Calculated properties

With r2SCAN on HSE06 geometries, we obtain for a defect pair of a Mg-for-In substitution and a Zr-for-In substitution in bixbyite indium oxide (Ia-3) (charge +1, spin 1/2, on the In site with 6 O at a mean 2.18 Å and the In site with 6 O at a mean 2.19 Å, about C1 symmetry, nucleus: Zr with 6 O at 2.05 to 2.20 Å, part of the defect, 4.98 Å from the atom with the most spin) (remark: the isotropic part lacks core polarization; in a test radical the isotropic part was over 25% off the all-electron value) a ⁹¹Zr dipolar hyperfine term T (A∥ = a_iso + 2T) of -0.10 MHz.
Calculations on the band of the symmetric N-H stretch of NH2 bonded to Hf (one mode per cell) at the reacting site after the step O-HfBr3* + NH3 → O-HfBr2(NH2)* + HBr (earlier: HfBr4 binds at O-H and loses Br as HBr) on α-cristobalite SiO2(101) with a single-silanol density of 4.9 nm⁻² (1.6 nm² cell) with r2SCAN+rVV10 (remark: the product may have lower forms) yield an average length of the stretching bonds of 1.015 Å and an interatomic force constant along the bond axis, from the Cartesian Hessian of 41.2 eV/Å².
Calculations on a surface Ni atom (bonded to H and 9 Ni; level with the adsorbate-free surface's top heavy atom; one of 2 alike) beside the adsorbed product of the step NH3 → NH2* + H* (NH3 dissociates at a bond to H) on pristine nickel (111) substrate (coverage 1.20 per nm²) with RPBE ΔSCF on r2SCAN+rVV10 geometries (remark: its calibration, in a metal, may not carry over; the product may have lower forms; about the mean of a spin-split line) yield a BE(Ni 2p3/2) relative to the Fermi edge with single-line experimental calibration of 851.87 eV.
Calculations on SiH3CH3 adsorbed on Si-terminated IrSi(011) (axes b < a < c) precovered with 8.9 CH3 per nm² (1.57 nm² cell) with rev-vdW-DF2 (remark: the layer rearranges into a lower form than its reference) yield a d(C–H) in the adsorbate of 1.10 Å, a d(C–Si) in the adsorbate of 1.88 Å and a maximum Si–H bond distance in the adsorbate of 1.50 Å.
Calculations on an In atom (bonded to 5 O at 2.05 to 2.15 Å; 2.3 Å from the defect's centre; 2.1 Å into the amorphous InGaZn4O7 from the interface) at an O vacancy (charge +2; 1.4 Å into the amorphous InGaZn4O7 from the interface) in a stack of bilayer of a-Al2O3 on top of a-InGaZn4O7 with PBEsol ΔSCF on HSE06 geometries (remark: atoms' shifts narrowly missed their lab check; one small model of the interface) yield an In 3d chemical shift relative to the same atom in the absence of the defect of 0.61 eV, a contribution of initial-state effects to the indium 3d XPS shift compared with the same atom without the defect of 0.67 eV and a ΔEB^final(In 3d), screening term only, vs. the same atom without the defect of -0.06 eV.
With HSE06 ΔSCF on r2SCAN+rVV10 geometries, we obtain for an O atom (bonded to H and C, and to Ti of the surface) of intact adsorbed BuOH on hydroxylated anatase TiO2(001), with 4.7 terminal OH per nm² (coverage 0.78 per nm²) (remark: not checked against measurements; the real surface's full reconstruction is left out) a core-level O 1s binding-energy shift (relative to O bonded to H and C in gaseous BuOH) of 0.50 eV.
Calculations on gaseous Ta(NEt2) (name: (diethylamido)tantalum) with binary-encounter-Bethe (BEB) theory on G0W0 levels//ωB97X-D3(BJ) (remark: not checked against measurements) yield a maximum total electron-impact ionization cross section of 22.1 Å² and an electron energy at the ionization cross section maximum of 64 eV.
Calculations on the vapour-phase abstraction Al(CH3CH(CH3)O)(CH3)2 + CF3 → Al(CH3C(CH3)O)(CH3)2 + CHF3 with transition-state theory with Eckart tunneling on ωB97M-V//ωB97X-D3(BJ) yield a base-10 logarithm of the high-pressure-limit probability of reaction per collision at 100 °C of -6.6, a base-10 logarithm of the high-pressure-limit probability of reaction per collision at 200 °C of -6.4, a base-10 logarithm of the high-pressure-limit probability of reaction per collision at 300 °C of -6.3 and a base-10 logarithm of the high-pressure-limit probability of reaction per collision at 400 °C of -6.2.
Calculations on the band of the antisymmetric deformation of CH3 bonded to three Ru (2 modes per cell) at the reacting site after the step OMe* → O* + CH3* (earlier: OMe is adsorbed alone) on pristine Ru(0001) slab (1.0 nm² cell) with rev-vdW-DF2 (remark: such values missed their lab check in r2SCAN+rVV10; the product may have lower forms) yield a mean harmonic wavenumber weighted by IR intensity of 1278 1/cm.
With r2SCAN ΔSCF, we obtain for a defect pair of a Si-for-In substitution and H at an interstitial site in indium phosphide (InP) (charge 0, atom: P with 1 Si at 2.30 Å and 3 In at 2.59 Å, 2.3 Å from the defect) (remark: such values missed their lab check, which had only other elements; one k-point can split like atoms by about 0.3 eV) a binding-energy shift of the P 2p photoemission peak from its position in the defect-free material of 0.28 eV, an initial-state term of ΔEB(P 2p) (defective minus perfect crystal) of 0.25 eV and a final-state contribution to the P 2p core-level shift relative to the perfect crystal of 0.03 eV.
Calculations on the reaction SiH3* → SiH2* + H* (decomposition of an adsorbed fragment; the group's H moves to a surface Ge atom that is three or more bonds from its site, and its Si atom bonds to a surface Ge atom that is two bonds from its site) at the two atoms of one dimer (Ge-SiH3 and Ge-H) on otherwise clean Ge(001)-2×1 with its in-plane lattice constant strained by +1.5% (2.64 nm² cell) with r2SCAN+rVV10 (remark: not checked against measurements) yield a reaction energy to the product, at the best site found of -0.19 eV.
Calculations on a defect pair of a La-for-Hf substitution and H at an interstitial site in polar orthorhombic hafnium oxide (Pca2_1) (charge +1, spin 1/2, about C1 symmetry, nucleus: O with 1 O at 2.07 Å, 2 Hf at 2.09 to 2.11 Å and 1 La at 2.30 Å, with the most spin) with r2SCAN on HSE06 geometries (remark: a lower, rearranged state exists; the electron may be partly the host's own) yield a ¹⁷O nuclear quadrupole coupling e²Qq/h of -7.86 MHz and a Voronoi spin population of the atom of 0.485 electrons.
With r2SCAN on HSE06 geometries, we obtain for a defect pair of a C-for-O substitution and a La-for-Al substitution in corundum (alumina) (charge -1, spin 1/2, about C1 symmetry, nucleus: Al with 5 O at 1.88 to 2.06 Å and 1 C at 1.89 Å, 1.89 Å from the atom with the most spin) (remark: the isotropic part lacks core polarization) an isotropic ²⁷Al HFCC of -41.2 MHz and a ²⁷Al dipolar hyperfine coupling b (A∥ = a_iso + 2b) of 1.86 MHz.
Calculations on gaseous PbOCl2 (name: dichlorooxolead) with binary-encounter-Bethe (BEB) theory on G0W0 levels//ωB97X-D3(BJ) (remark: not checked against measurements; too low, as an outer core shell is left out) yield a kiz (Maxwellian, Te = 2 eV) of 2.2e-16 m³/s, a kiz (Maxwellian, Te = 3 eV) of 2.2e-15 m³/s, a kiz (Maxwellian, Te = 5 eV) of 1.6e-14 m³/s and a kiz (Maxwellian, Te = 10 eV) of 8.4e-14 m³/s.
With optB88-vdW//rev-vdW-DF2, we obtain for the reaction Si2Cl6* → 2 SiCl3* on Ni-terminated δ-Ni2Si(100) (axes b < a < c) precovered with 1.9 PF3 per nm² (1.05 nm² cell) (remark: not checked against measurements) a ΔEr (each adsorbed species calculated separately) of -2.04 eV.
Calculations on a Ga atom (with a share of the trapped electrons; neighbours O at 1.90, 1.96 and 2.01 Å; nearest metal Ga at 2.62 Å; 1.43 Å from the defect) at an O vacancy with one H 2.9 Å away (charge -1; as H on metal; the missing O was bonded to 1 In and 2 Ga; the metals nearest to the vacant site are Ga at 1.4 Å, Ga at 1.6 Å, In at 2.2 Å, Ga at 2.8 Å and Ga at 3.5 Å) in amorphous indium gallium zinc oxide with an atomic ratio of In:Ga:Zn = 2:3:1 with LAK ΔSCF on r2SCAN geometries (remark: not checked against measurements; a learned potential made the glass; metals trap two of the electrons, and in HSE06 such forms are almost never as stable as charge +1; without the cell's charged background, about 0.2 eV higher per unit of positive charge) yield a Ga 2p XPS binding energy shift vs. the mean over Ga atoms in the defect-free film of -0.14 eV.
Calculations on Te-substituted 2H-MoSe2 (P63/mmc, 6.25% of the Se sublattice, 2.0×10²¹ dopants/cm³) (bulk layered crystal, periodic array of neutral dopants, at the undoped r2SCAN+rVV10 lattice, no spin-orbit coupling) with LAK on r2SCAN+rVV10 geometries (remark: not checked against measurements) yield a host-core-aligned shift of the valence band maximum (VBM) with doping of 0.024 eV, a spectral weight retained by the valence band edge of 98 %, a Te contribution to the valence band maximum of 1.3 %, a conduction-band shift ΔEc relative to the undoped crystal, aligned at the host cores of -0.024 eV, a spectral weight retained by the conduction band edge of 98 % and a Te character of the CBM of 3.7 %.
With r2SCAN, we obtain for a Ga atom (bonded to 4 O; 3.77 Å from the defect) at interstitial H (charge +1; as a hydroxyl; nearest metals Zn at 2.6 Å, In at 2.6 Å, In at 2.7 Å, Zn at 2.9 Å and Ga at 3.2 Å) in amorphous InGaZnO4 (cooled at 270 K/ps) (remark: such values missed their lab check; a learned potential made the glass; includes a lasting rearrangement of the glass) a NQCC C_Q for Ga-71 of -12.7 MHz and a quadrupolar asymmetry of 0.84.
With r2SCAN+rVV10, we obtain for Nb_5 on β-Si3N4(10-10) (4.5 NH2 nm⁻² and 4.5 NH nm⁻²) (lowest heaped or upright form) a shortest Nb-Nb distance in the cluster of 2.38 Å, a nearest-neighbor distance to a surface H atom of 2.07 Å, a Q_Bader of the cluster of 0.52 e, a ms of the cluster (Hirshfeld, net) of 0.9 μ_B and an adhesion energy of the cluster to the support, without cluster relaxation energy (positive = attractive) of 4.04 eV.
With r2SCAN+rVV10, we obtain for the etch step (*GeF)(*Si)2SiF + F2(g) → (*GeF)(*Si)SiF2 + *SiF (F2 breaking the Si-Si back bond) on (100) surface of Si0.5Ge0.5 in the 2×1 reconstruction with one F at each end of every dimer (at the Si that starts bonded to F at 1.59, Si at 2.35, Si at 2.35 and Ge at 2.47 Å, whose 2.35 Å bond breaks, 1.22 nm² cell) (remark: its k-points omit Γ, so the gap may be too wide; one random arrangement of the alloy) a theoretical Eg of the thin slab before reaction, surface states included of 1.41 eV and a theoretical thin-slab band gap including surface states after the reaction step and removal of any gaseous product of 1.62 eV.
With HISS, we obtain for a N-for-O substitution in cubic scandium oxide (Ia-3) (net spin 1 μB at charge +2 and 0 μB at charge +1) (remark: such values missed their lab check) a vertical emission energy for radiative electron capture at charge state +2 of 2.80 eV, a vertical photoionization energy for electron emission from charge state +1 of 5.64 eV, a vertical photoluminescence energy for hole capture at charge +1 of 1.02 eV and a vertical photoionization energy for hole emission from charge state +2 of 3.85 eV.
Calculations on a Zn atom (bonded to 4 O; 3.72 Å from the defect) at an O vacancy (charge 0; the missing O was bonded to 2 In and 2 Zn; nearest metals In at 1.5 Å, Zn at 1.8 Å, Zn at 2.2 Å, Ga at 3.0 Å and In at 3.1 Å) in amorphous indium gallium zinc oxide with an atomic ratio of In:Ga:Zn = 1:1:4 with LAK on r2SCAN geometries (remark: such values missed their lab check; a learned potential made the glass; the sign means little, as η is near 1) yield a ⁶⁷Zn quadrupole coupling constant (C_Q) of 17.9 MHz.
Calculations on an In atom (bonded to 4 O at 2.06 to 2.35 Å and 1 In at 2.82 Å; 2.0 Å from the defect's centre; 3.8 Å into the amorphous In3GaZn2O8 from the interface) at an O vacancy (charge 0; 4.0 Å into the amorphous In3GaZn2O8 from the interface) in a stack of bilayer of a-HfO2 on top of a-In3GaZn2O8 with HSE06 ΔSCF (remark: atoms' shifts narrowly missed their lab check; one small model of the interface; includes a wider rearrangement of the stack; atoms move off their sites; the defect has rebonded away from its first site) yield an In 3d chemical shift relative to the same atom in the absence of the defect of -0.49 eV.
Calculations on the ligand transfer F* + SiHCl(CH3)2 → Cl* + SiHF(CH3)2, which hands Cl to a top Cd atom (originally bonded to 7 F) on CdF2(111) (1.50 nm² cell) with RPBE//r2SCAN+rVV10 (remark: not checked against measurements) yield an energy of the most strongly bound state found relative to the separated reactants of -0.59 eV and a reaction energy from the deepest bound state found to the separated products of -0.27 eV.
Calculations on the second transition state in the aqueous cleavage of the Si-C bond of Si(OH)3-CF3 (a cluster model of a low-k film, as made or after a plasma) by OH⁻ (3 further explicit waters, etchant at 1 mol/L, associative path; at this point: Si-C breaks and H transfer) with ωB97M-V/SMD//B3LYP-D4 yield a Wiberg bond order (WBO) of the silicon–carbon bond to the leaving group of 0.17, a net atomic charge of the silicon centre from intrinsic atomic orbitals of 1.88 e and an IAO atomic charge on the departing C atom of 0.36 e.
Calculations on a vacancy of Zn in zinc-blende ZnSe (F-43m) (in its lowest form at each charge) with DD-r2SCAN (remark: not checked against measurements) yield an acceptor level (0/−1) above Ev of 0.60 eV, a dε(0/-1)/dP, referenced to the VBM of -66 meV/GPa and a pressure coefficient of the depth of the (0/-1) charge transition level below the conduction band edge of 136 meV/GPa.
Calculations on Al-doped CdTe (F-43m, 9.0×10²⁰ cm⁻³, 6.25% of Cd sites substituted) (periodic array of neutral dopants, at the undoped r2SCAN+rVV10 lattice, no spin-orbit coupling) with HSE06 on r2SCAN geometries (remark: not checked against measurements; the sampled k-points may miss some valleys) yield a Fermi level position above the CBM (pristine host, same electron density, compensating jellium) of 1.227 eV.
With HISS, we obtain for a P-for-O substitution in beta-gallium oxide (on the O site with 4 Ga neighbours at a mean 2.01 Å, net spin 1 μB at charge +4 and 0 μB at charge +3) (remark: it has rearranged away from the named sites; one charge is never the lowest (negative U); the same atoms are lower as another defect; an unsure charge correction) a mass-weighted lattice relaxation ΔQ between the +4 and +3 charge states of 7.03 amu^½ Å and a maximum displacement of any atom between the q = +4 and q = +3 geometries of 0.77 Å.
Calculations on Co(CH3CH(CH3)NCHCNCH(CH3)CH3) adsorbed on Co/Si-terminated CoSi2(110) with r2SCAN+rVV10//rev-vdW-DF2 (remark: the same calculation in rev-vdW-DF2 missed its lab check) yield a formation energy w.r.t. Co(s) + CH4(g) + NH3(g) + H2(g) of 6.22 eV.
Calculations on a Ge atom (bonded to 3 Si at 2.39 to 2.47 Å; 2.1 Å from the defect's centre; 7.4 Å into the Si0.75Ge0.25 from the interface) at a Ge vacancy (charge -1; spin moment 1 μB; 6.3 Å into the Si0.75Ge0.25 from the interface) in a stack of SiO2 on Si0.75Ge0.25(001) strained to Si with HSE06 ΔSCF (remark: atoms' shifts narrowly missed their lab check; one small model of the interface; the alloy is an ordered stand-in; the mean of any spin-split line) yield a Ge 2p chemical shift relative to the same atom in the absence of the defect of -0.84 eV.
Calculations on Al substituting for Si close to the interface of SiO2 with the polar 4H-SiC surfaces (1.4 Å into the 4H-SiC from interface 2, the C face, (000-1), of 4H-SiC against SiO2, at a site bonded to 4 C, Fermi level at the VBM of 4H-SiC, against fcc Al and Si) with HISS (remark: one site in one model; includes a wider rearrangement of the stack; a hybrid's energy for a metal is a doubtful reference; not checked against measurements) yield a defect formation energy in charge state +1 of 2.52 eV.
Calculations on tetragonal (P42/nmc) HfO2 with Sc on 12.5% of the cation sites and compensating vacancies on 3.12% of the O sites (clamped to the polar phase's (111) plane at -2% biaxial strain, in its own lowest orientation, one quasi-random Hf28Sc4O62 cell) with HSE06 on r2SCAN+rVV10 geometries (remark: not checked against measurements; the tetragonal cell is distorted, and is tetragonal only on average) yield a theoretical electronic band gap (counting any defect levels) of 6.0 eV.